DFT (r2SCAN) run on orthorhombic La2Ni2Ga (1 0 0) surface (Cmmm), 5.9 Å thick film finished: surface energy per unit area = 1.22 J/m2
hybrid DFT (HSE06) run on Al3B2P4As (Cm), (010) surface, 3.6 Å film finished: surface energy per unit area = 0.69 J/m2
optPBE-vdW run on monoclinic LaN2 (0 1 0) surface (C2/c), 4.1 Å thick film (remark: doubtful: it includes the strain energy of another functional's geometry) finished: surface energy per unit area = 1.30 J/m2
GAM run on tetragonal TiNbRu2 (1 1 0) surface (P4/mmm), 8.6 Å thick film (remark: doubtful: it includes the strain energy of another functional's geometry) finished: surface energy per unit area = 2.69 J/m2
DFT (PBEsol) run on NbCrTe5 (P21/m), (010) surface, 9.3 Å film finished: surface energy per unit area = 0.75 J/m2
hybrid DFT (HSE06) run on monoclinic ZnSnAsSb (0 1 0) surface (Cc), 12.9 Å thick film finished: surface energy per unit area = 0.54 J/m2
PET-OMat-S (machine-learned potential) run on orthorhombic MnSnSb2O8 (0 1 0) surface (Cmmm), 6.8 Å thick film (remark: not the ground state) finished: surface energy per unit area = 0.42 J/m2
optB86b-vdW run on HgSbP (P3m1), (11-20) surface, 9.6 Å film (remark: doubtful: it includes the strain energy of another functional's geometry) finished: surface energy per unit area = 0.47 J/m2
hybrid DFT (HSE06) run on tetragonal CaNi4Ge6 (0 0 1) surface (I-42m), 8.7 Å thick film (remark: doubtful: it includes the strain energy of another functional's geometry) finished: surface energy per unit area = 0.71 J/m2
DFT (r2SCAN) run on orthorhombic Zr6Ru5Pd (0 0 1) surface (Immm), 20.7 Å thick film finished: surface energy per unit area = 2.07 J/m2
AM05 run on Hf2Ta2CN3 (P-3m1), (11-20) surface, 4.6 Å film (remark: doubtful: it includes the strain energy of another functional's geometry) finished: surface energy per unit area = 3.07 J/m2
MACE-MPA-0 (machine-learned potential) run on monoclinic MgGaAs (0 0 1) surface (C2), 15.0 Å thick film (remark: doubtful) finished: surface energy per unit area = 0.37 J/m2